First-principles data

Bi5Nb3O15 (Pnc2) / HSE06 / mean electron mass within the layers in HSE06: 0.575 mₑ